First-principles data

hexagonal perovskite Ta4Ba5O15, +1.6% [1-100] uniaxial strain | r²SCAN+SOC | calculated minimum direct energy gap 3.567 eV
CuAuK2S2 (C2/m, #12) | HSE06 | calculated minimum direct energy gap 2.346 eV